First-principles data

r2SCAN run on low-density non-crystalline InGaZnO4 (mass density 5.53 g/cm³), O atom (bonded to 2 Ga and 1 Zn; 3.16 Å from the defect) at an O vacancy holding two H (charge +2; as one H on metal and a hydroxyl; the missing O was bonded to 2 In and 2 Zn; nearest metals In at 1.9 Å, In at 2.1 Å, Zn at 2.4 Å, Zn at 3.1 Å and Ga at 3.6 Å) (remark: not checked against measurements; a learned potential made the glass; without the cell's charged background, about 0.2 eV higher per unit of positive charge; with the core hole its sign may differ) finished: O 1s XPS binding energy shift (initial-state approximation) referenced to the mean of all O sites in the defect-free film = 0.12 eV, initial-state O 1s core-level binding energy shift relative to the same atom in the defect-free structure = 0.01 eV